First-principles data

Task: estimate the optB86b-vdW result for HfPtZn (P-62m, #189).
Answer: density of states within about 0.4 eV of the Fermi level 0.589 states/eV per atom

Task: estimate the r²SCAN+SOC result for BaIrAl2In2 (Pmc2_1, #26).
Answer: density of states within about 0.4 eV of the Fermi level 0.287 states/eV per atom

Q: What does HSE06 give for Co-site Li in TiCoSi (P-62m, #189) (on 1 of 9 sublattice sites)?
A: The density of states within about 0.4 eV of the Fermi level is 0.321 states/eV per atom.

Q: What does LDA give for 1T-TiS2 (P-3m1, #164)?
A: The density of states within about 0.4 eV of the Fermi level is 0.264 states/eV per atom.

Task: estimate the r2SCAN result for In-site Sn (next to 2 In and 8 Sb) in In6AsSb5 (P4mm, #99) (on 1 of 12 sublattice sites) (remark: doubtful).
Answer: density of states within about 0.4 eV of the Fermi level 0.437 states/eV per atom

Q: What does r2SCAN give for Br substituting for Se (site 3 of 3) in Sc5TeSe5 (P-1) (1 in 15)?
A: The density of states within about 0.4 eV of the Fermi level is 0.497 states/eV per atom.

Q: What does PBEsol give for Al-site Ga in Co3Al2Si (P4/mmm, #123) (on 1 of 8 sublattice sites)?
A: The density of states within about 0.4 eV of the Fermi level is 0.515 states/eV per atom, the spin polarisation near the Fermi level is 12.36 %, the net spin moment of the cell is 4.735 μB and the largest spin moment on one atom is 0.505 μB.

Q: What does PBEsol give for A15 V3Au (Pm-3n, #223) (remark: doubtful: the cells may be in different spin or electronic states, so their differences needn't come from the stated change)?
A: The density of states within about 0.4 eV of the Fermi level is 1.397 states/eV per atom.

Q: What does r²SCAN+D3(BJ) give for Se-site P (site 1 of 3) in ordered NbMoS2.5Se1.5 (P1, #1) (on 1 of 6 sublattice sites)?
A: The density of states within about 0.4 eV of the Fermi level is 0.518 states/eV per atom.

Q: What does PBEsol give for Y2Fe3Al (R-3m, #166)?
A: The density of states within about 0.4 eV of the Fermi level is 1.001 states/eV per atom, the spin polarisation near the Fermi level is -25.18 % and the largest spin moment on one atom is 1.575 μB.

Task: estimate the PBEsol result for Zn substituting for In in Ag7In (Fm-3m) (1 in 4).
Answer: density of states within about 0.4 eV of the Fermi level 0.252 states/eV per atom

Task: estimate the HSEsol result for YbBi2O4I (P4/mmm, #123).
Answer: density of states within about 0.4 eV of the Fermi level 0.432 states/eV per atom

Q: What does PBEsol give for a neutral Ta monovacancy (site 1 of 3) in Ta4NbV3C8 (Pmm2, #25) (32 atoms per supercell)?
A: The density of states within about 0.4 eV of the Fermi level is 0.373 states/eV per atom.

Q: What does optB88-vdW give for Ti-site Au in C11b Ti2Pd (on 1 of 18 sublattice sites)?
A: The density of states within about 0.4 eV of the Fermi level is 0.945 states/eV per atom.

Task: estimate the HSE12s result for RhPtNiAl3 (P4mm).
Answer: density of states within about 0.4 eV of the Fermi level 0.259 states/eV per atom

Task: estimate the PBEsol result for Cu-site Ag in Pt7Cu2 (P-31m, #162) (on 1 of 6 sublattice sites).
Answer: density of states within about 0.4 eV of the Fermi level 1.100 states/eV per atom

Q: What does PBEsol give for YPdZn (P-62m, #189)?
A: The density of states within about 0.4 eV of the Fermi level is 0.649 states/eV per atom.

Task: estimate the AM05 result for CsAgCl3 (I4/mmm) (remark: doubtful).
Answer: density of states within about 0.4 eV of the Fermi level 0.236 states/eV per atom

Q: What does PBEsol give for ordered Si0.5Ge0.3125Sn0.1875 (P1, #1)?
A: The density of states within about 0.4 eV of the Fermi level is 0.126 states/eV per atom.

Q: What does PBEsol give for a neutral C interstitial in Zr4FeGa (P4/mcc) (24-atom cell)?
A: The density of states within about 0.4 eV of the Fermi level is 1.123 states/eV per atom.

Task: estimate the HSE06 result for a neutral Cu monovacancy (4-fold site) in Sr2AgCu3Sb4 (P-4m2, #115) (30 atoms per supercell).
Answer: density of states within about 0.4 eV of the Fermi level 0.307 states/eV per atom

Task: estimate the HSE06 result for γ-TiAl (P4/mmm).
Answer: density of states within about 0.4 eV of the Fermi level 0.580 states/eV per atom

Q: What does TM give for NbW2MoTe8 (P3m1)?
A: The density of states within about 0.4 eV of the Fermi level is 0.319 states/eV per atom.

Task: estimate the PBEsol result for Ti2VRuO6 (R3, #146).
Answer: density of states within about 0.4 eV of the Fermi level 0.614 states/eV per atom, spin polarisation near the Fermi level 61.49 % and largest spin moment on one atom 1.524 μB